{"formula": "4H-SiC", "sg": "#186", "case": "pair made of a vanadium substitutional on silicon and a carbon antisite on the silicon site, 4H polytype, charge 0, C1 symmetry, local vibrational mode: the 3rd highest of 6, mostly of atoms other than the defect's C, in a phonon gap", "xc": "r²SCAN", "remark": "its lab check passed, but had no case like this", "isotope shift of the harmonic wavenumber (¹³C in place of ¹²C at the defect's C) [cm-1]": -2.5}